Computed values

crystal & symmetry & method & theoretical band gap [eV] \\
\hline
barium iron oxide Ba$_{3}$Fe$_{2}$O$_{7}$ & I4/mmm & HSE & 0.0 \\